Computed values

1. ZrO2 (space group P4_2/nmc, no. 137), Mo replacing Zr: r²SCAN with HSE06 band edges ε(−2/−1) − Ev 5.37 eV, Ec − ε(−2/−1) 0.34 eV
2. CuHg2GaS4 (space group I-4, no. 82), H in an interstitial position: HSE06 ε(0/+1) − Ev 0.98 eV, Ec − ε(0/+1) 0.00 eV